Computed values

| Formula | Space group | Theory | Result |
|---|---|---|---|
| Cu2HgGeTe2Se2 | Fmm2, no. 42 | r²SCAN+rVV10 | nearest neighbours (Cu–Se) 2.42 Å; nearest neighbours (Ge–Se) 2.43 Å; nearest neighbours (Cu–Te) 2.54 Å; nearest neighbours (Hg–Se) 2.74 Å |
| RbHg2InI4 | P1, no. 1 | r²SCAN+rVV10 | calculated least direct gap with spin-orbit coupling 2.29 eV |
| BaMn2Si2O7 | C2/c | r²SCAN+U | elastic constant (C44) 48.0 GPa; elastic constant (C55) 34.7 GPa; elastic constant (C66) 35.5 GPa; elastic constant (C15) 1.3 GPa; elastic constant (C25) -1.0 GPa; elastic constant (C35) 3.9 GPa |
| Ti2CoNi | P4/mmm | DFT (r2SCAN) | plasma frequency 3.67 eV; rms Fermi velocity 2.97 ×10⁵ m/s; resistivity times mean free path 11.6 ×10⁻¹⁶ Ω m²; lowest plasma frequency 3.15 eV; highest plasma frequency 4.53 eV; resistivity times mean free path along best axis 7.61 ×10⁻¹⁶ Ω m² |
| Sr2Al6O11 | Pnnm | r²SCAN shifted to the HSE06 gap | onset of direct absorption at 1 per μm 6.47 eV; calculated onset above band gap 0.53 eV; onset of direct absorption at 10 per μm 7.54 eV; direct absorption at 589 nm 0.00 per μm; efficiency of an ideal solar cell 0.5 μm thick by direct absorption 0.0 % |
| MgSb4Te7 | P-3m1, no. 164 | r²SCAN+rVV10 | bulk modulus 33 GPa |
| Pd2Pt2Cu5 | P-1, no. 2 | DFT (r2SCAN) | calculated band gap with spin-orbit coupling 0.00 eV |
| CaTi2O5 | C2, no. 5 | DFT (r2SCAN) | mean Bader basin volume (Ca) 12.7 Å³; mean Bader basin volume (Ti) 6.9 Å³; mean Bader basin volume (O) 13.7 Å³ |
| K2LiBiCl6 | P21/c, no. 14 | r²SCAN+rVV10 | electrons per atom (filled shells, K 3p) 6.0; band centre from the valence band top (filled shells, K 3p) -11.54 eV; electrons per atom (filled shells, Bi 6s) 2.0; band centre from the valence band top (filled shells, Bi 6s) -8.69 eV; electrons per atom (filled shells, Bi 6p) 1.8; electrons per atom (filled shells, Cl 3p) 5.6 |
| CaLa4P5 | Immm, no. 71 | r²SCAN+rVV10 | absorption of a small sphere in water (400 to 700 nm) 13 μm²/μm³; absorption of a small sphere in water (700 to 1350 nm) 9.0 μm²/μm³ |
| SrSc2MgAu4 | R-3m | DFT (r2SCAN) | states at the Fermi level 0.60 per eV per atom |
| Ti2GaAl | P4/mmm, no. 123 | DFT (r2SCAN) | formation energy -0.5 eV/atom |
| C3H4N4 | P-1 | r²SCAN+rVV10 | mean Bader basin volume (C) 8.0 Å³; mean Bader basin volume (H) 4.2 Å³; mean Bader basin volume (N) 14.7 Å³ |
| Zr2AsSe6 | C2/m | r²SCAN+rVV10 | formation energy -1.0 eV/atom |
| Sc2Ir5InSi2 | P4/mbm, no. 127 | DFT (r2SCAN) | interband ε2 (0.5 eV) 60; interband ε2 (0.75 eV) 42; interband ε2 (1 eV) 27; interband ε2 (1.25 eV) 20; interband ε2 (1.5 eV) 16; interband ε2 (2 eV) 13 |
| Ra3MgTa2O9 | P-3m1, no. 164 | DFT (r2SCAN) | hole mass (in the ab plane) 2.6 m_e; hole mass (along c) 2.8 m_e |